Simulation summary

compound & case & functional & remark & segregation energy from a substitutional site in bulk RuAl (negative if bound) [eV] \\
\hline
Co at an Al site of the [1-10] Σ9 (221) symmetric tilt grain boundary in RuAl with the CsCl structure & solute on the Al site 1.7 Å away from the interface plane, boundary area of 0.80 nm² per solute atom & r2SCAN & not checked against measurements & -0.07 \\